r²SCAN predicts that tetragonal NbTiGe [I4/mmm] has an average DOS within approximately ±0.2 eV of the Fermi level of 0.582 states/eV per atom, an intraband plasma frequency ω_p (isotropic average) of 3.841 eV, an in-plane Drude plasma frequency of 4.352 eV, an ω_p ∥ c of 2.525 eV, a mean ρ_0 × λ over crystal directions of 14.45 10⁻¹⁶ Ω m² and a basal-plane resistivity scaling figure of merit (ρ_0λ) of 11.27 10⁻¹⁶ Ω m².